DFT results

1. Li2In5As3Te4 (space group #119), (001) surface, against: TiO2: r²SCAN+rVV10 ionization potential (semilocal DFT) 4.34 eV, electron affinity Eea calculated with a semilocal XC functional 3.46 eV
2. Y12Si24N43 (space group #35): HSE06 hybrid DFT theoretical VBM–CBM gap 1.40 eV
3. TiCu2P2 (space group #164): r2SCAN meta-GGA enthalpy of formation -0.61 eV per atom
4. K2FeAlO4 (space group #20), (221) surface: r²SCAN+U (remark: may be polar) surface energy per unit area 1.04 J m-2